Calculated properties

| Crystal | Space group | Case | Functional | Remark | Result |
|---|---|---|---|---|---|
| AlGa3As2Sb2 | Pm | neutral antimony interstitial, 32-atom cell, from the pure elements | hybrid DFT (HSE06) | doubtful: it includes the strain energy of another functional's geometry | formation energy 3.20 eV |
| Rb3NbSeTe3 | R3m | neutral Se-on-Te antisite, 32-atom cell, from the pure elements | hybrid DFT (HSE06) | doubtful: it includes the strain energy of another functional's geometry | formation energy -0.62 eV |
| WFePt2 | P4/mmm | (110) surface, 7.7 Å film | r2SCAN+rVV10 | - | magnetic moment 0.85 μB/atom |
| Ti2HfGeO8 | Pmm2 | - | DD-r2SCANH | - | calculated widest gap near the Fermi level 4.131 eV; calculated gap between filled and empty levels 4.131 eV |
| (11-20)-oriented NbZrCGe surface | P-3m1 | 8.1 Å film | DFT (PBEsol) | - | surface energy 2.38 J/m2 |
| AuTi3H3 | Pm-3n | molybdenum-for-titanium substitution, 1 in 12 | hybrid DFT (HSE06) | - | density of states within about 0.4 eV of the Fermi level 0.297 states/eV per atom |
| RbCsTe3 | Cc | neutral tellurium vacancy defect (site 3 of 3), 30-atom cell, from the pure elements | SevenNet-l3i5 (machine-learned potential) | - | formation energy 0.04 eV |
| Hf4ZnGaN2 | P-6m2 | neutral Hf vacancy (site 2 of 2), 32-atom cell | HSE12s | - | density of states within about 0.4 eV of the Fermi level 0.313 states/eV per atom |
| Cd7ZnSeTe7 | Cm | Sb substituting for Te (site 3 of 7), 1 in 21 | DFT (r2SCAN) | - | substitution energy 1.76 eV |
| Al3Ga2Ba3 | P6_3/mmc | lithium-for-gallium substitution, 1 in 8 | r2SCAN+SOC | - | density of states within about 0.4 eV of the Fermi level 0.435 states/eV per atom |
| Ni3Co5B4 | Amm2 | - | MACE-MPA-0 (machine-learned potential) | - | formation energy -0.26 eV/atom |
| Cs2SCl4Br2 | I4/mmm | - | hybrid DFT (HSE06) | - | calculated band gap 2.73 eV |
| Co8WNbTa2 | P3m1 | - | DFT (r2SCAN) | - | lattice constant a 4.762 Å; lattice constant c 7.797 Å |
| FePt2Ni8 | C2/m | - | HISS | doubtful: the cells may be in different spin or electronic states, so their differences needn't come from the stated change | spin polarisation near the Fermi level -24.31 %; largest spin moment on one atom 3.534 μB |
| (11-20)-oriented YSeF surface | P6_3/mmc | 5.9 Å film | hybrid DFT (HSE06) | - | calculated smallest direct gap 3.141 eV |
| (010)-oriented Ba2CN2I2 surface | C2/m | 4.7 Å film | vdW-DF2 | - | electron affinity 2.81 eV |
| Ag3AuSe2 | R32 | Pb substituting for Ag, 1 in 12 | DFT (PBEsol) | - | density of states within about 0.4 eV of the Fermi level 0.173 states/eV per atom |
| MoTaS3Se | P3m1 | bismuth-for-selenium substitution (next to 3 Ta), 1 in 6 | SevenNet-l3i5 (machine-learned potential) | doubtful: it includes the strain energy of another functional's geometry | substitution energy 1.36 eV |
| Rh2YbSi2 | I4/mmm | - | OFR2 | - | density of states within about 0.4 eV of the Fermi level 0.340 states/eV per atom |
| (010)-oriented Zn2Cd3SeTe4 surface | Imm2 | 8.8 Å film | DFT (r2SCAN) | - | ionization potential 5.46 eV |
| Nb6Mo5Rh | Immm | (001) surface, 20.3 Å film | PET-OMat-S (machine-learned potential) | - | surface energy 2.69 J/m2 |
| Ta2PtTe6 | C2/m | - | DFT-LDA | doubtful: it includes the strain energy of another functional's geometry | formation energy -0.31 eV/atom |
| KPbF2Br | C2/c | - | hybrid DFT (HSE06) | - | calculated widest gap near the Fermi level 5.125 eV; calculated gap between filled and empty levels 5.125 eV |
| SiGe | Pmma | (001) surface, 16.6 Å film, hydrogen-capped | SCAN+rVV10 | - | calculated smallest direct gap 0.968 eV |